## orthorhombic ZnAs2 (zinc arsenide) (Pna21)
r2SCAN meta-GGA results
shear modulus of elasticity: 36 GPa
elastic modulus: 90 GPa

## In3Se4 (R-3m)
r2SCAN meta-GGA results
ρ_calc: 6.00 g/cm³
signed distance to the hull of all other phases (positive above): 37 meV/atom
atomization energy per atom: 3.12 eV per atom
total DOS at the Fermi energy: 0.14 per eV per atom

## orthorhombic GeLiMg4Pd4Sb3 (Pmm2)
r2SCAN+rVV10 results
signed distance to the hull of all other phases (positive above): 20 meV/atom

## cubic intermetallic Ag3Sn (Pm-3m)
r2SCAN+rVV10 results
bulk modulus: 96 GPa

## monoclinic ordered In2Te3.5Se1.5 (Pm)
r2SCAN+rVV10 results
formation energy: -0.37 eV per atom

## tetragonal YAgTe2 (yttrium silver telluride) (P-421m), temperature: 600, bands: hse06, carriers: holes, doping: 19
strained cells' levels (r2SCAN, without spin-orbit coupling) results
valence-band deformation potential: 1.7 eV

## trigonal Ba2Mg3SnSb3 (barium magnesium tin antimonide) (P-3m1)
r2SCAN meta-GGA results
computed bandgap: 0.00 eV

## Bi2HfO4S (Pc)
r2SCAN+rVV10 results
computed bandgap: 1.50 eV

## hexagonal DySc2Ta3N6 (dysprosium scandium tantalum nitride) (P63/mcm)
r2SCAN meta-GGA results
average volume per atom: 11.2 Å3/atom

## Cs4Cu2Cd5S8 (Pban)
r2SCAN meta-GGA results
ρ_calc: 4.53 g/cm³
signed distance to the hull of all other phases (positive above): 5 meV/atom
atomization energy per atom: 3.05 eV per atom

## orthorhombic RbKHgGe (rubidium potassium mercury germanide) (Ama2)
HSE06 hybrid DFT results
computed Eg (direct): 0.68 eV

## AlRhO3 (R3m)
r2SCAN meta-GGA results
ρ_calc: 6.01 g/cm³
signed distance to the hull of all other phases (positive above): 18 meV/atom
atomization energy per atom: 5.61 eV per atom

## monoclinic Be24Mg6S5Se25 (Pm)
r2SCAN+rVV10 results
ρ_calc: 3.99 g/cm³
signed distance to the hull of all other phases (positive above): 27 meV/atom
atomization energy per atom: 4.19 eV per atom

## cubic As2Mg4Te (Fd-3m)
HSEsol results
computed Eg (direct): 1.79 eV
computed E_gap with SO coupling: 1.68 eV
ρ_calc: 3.44 g/cm³
signed distance to the hull of all other phases (positive above): 23 meV/atom

## tetragonal ordered Hg0.5Cd0.5S (P-4m2)
HSE06 hybrid DFT results
computed bandgap: 1.23 eV

## tetragonal Hg3ZnAu8O16 (mercury zinc gold oxide) (P-4)
r2SCAN+rVV10 results
signed distance to the hull of all other phases (positive above): 22 meV/atom

## monoclinic GeHg2Te4 (Pc)
r2SCAN+rVV10 results
ρ_calc: 7.16 g/cm³
signed distance to the hull of all other phases (positive above): -14 meV/atom
atomization energy per atom: 2.35 eV per atom

## tetragonal MoNO4P (P4/n)
r2SCAN+rVV10 results
average volume per atom: 11.9 Å3/atom

## rhombohedral AlRe3O12 (aluminum rhenium oxide) (R3c), (01-12) slab
r2SCAN meta-GGA results
remark: may be polar
γ_surf: 0.43 J/m^2

## orthorhombic Mg2HgCdS4 (magnesium mercury cadmium sulfide) (Pmm2), (001) slab
r2SCAN meta-GGA results
remark: may be polar
γ_surf: 1.20 J/m^2

## Co2Sn3Te3 (R-3)
r2SCAN meta-GGA results
ρ_calc: 7.41 g/cm³
signed distance to the hull of all other phases (positive above): 28 meV/atom
atomization energy per atom: 3.44 eV per atom
experiment: CoSn1.5Te1.5 (alloy, trigonal, R-3): density 7.5 g/cm³ (calculated from X-ray cell)

## cubic AgTe3 (silver telluride) (Im-3m)
r2SCAN+rVV10 results
plasma frequency ωp along a: 6.75 eV
intraband plasma frequency for b-axis polarisation: 6.75 eV
unscreened plasma frequency along c: 6.75 eV
largest principal plasma frequency: 6.75 eV

## trigonal Al5Nb3O12 (aluminum niobium oxide) (P-3c1)
r2SCAN meta-GGA results
shear modulus of elasticity: 134 GPa
elastic modulus: 328 GPa

## Ni2MnO4 (Cmmm)
r2SCAN+U results
magnetic moment per atom: 0.43 μB/atom

## K2Nd3Te2Se2S (R3m)
r2SCAN+rVV10, from the optical spectrum results
ωp,intra: 2.22 eV

## rhombohedral As2Br2Zn (R-3m)
rev-vdW-DF2 results
average volume per atom: 25.8 Å3/atom

## cubic C3N3RbRu (Fm-3m), (110) slab
r2SCAN+rVV10 results
γ_surf: 1.03 J/m^2

## rhombohedral CoGa3O6 (cobalt gallium oxide) (R-3), temperature: 300
Boltzmann equation in PET-MAD, on a structure that the potential relaxed and DFT didn't results
mean lattice thermal conductivity κL at 300 K (BTE, machine learning potential): 9.95 W/mK
lattice thermal conductivity along the most conductive direction at 300 K from the Boltzmann transport equation with a machine-learned potential: 10.58 W/mK
Boltzmann-transport lattice thermal conductivity κl along the poorest-conducting direction at 300 K from a machine-learned force field: 8.70 W/mK
MLIP-based Boltzmann-transport lattice thermal conductivity anisotropy (highest/lowest direction) at 300 K: 1.22
κL,avg (300 K, isotopically pure, BTE, MLIP): 9.98 W/mK
phonon ⟨Γ/ω⟩ at 300 K (MLIP, BTE): 2.19 %

## In5AsP4 (Cmc21)
r2SCAN+rVV10 results
average volume per atom: 26.0 Å3/atom

## orthorhombic K2AuAl3Te6 (potassium gold aluminum telluride) (Ibam)
r2SCAN meta-GGA results
formation energy: -0.72 eV per atom

## monoclinic intermetallic Ba3MgAu3 (C2/m)
r2SCAN meta-GGA results
shear modulus of elasticity: 12 GPa
elastic modulus: 32 GPa

## In3Al2BiSb4 (R3m), wavelength: 980, thickness: 1000, diameter: 20, bias: 1, gap: HSE06, bands: hse06
HSE06, with r2SCAN's spin-orbit correction results
computed photodiode band gap: 0.49 eV